C2Cl4N3As (Cmcm, orthorhombic) | DFT-r2SCAN | calculated E_gap: 3.3 eV
As2STe2 (R-3m, rhombohedral) | rev-vdW-DF2 | calculated E_gap: 0.5 eV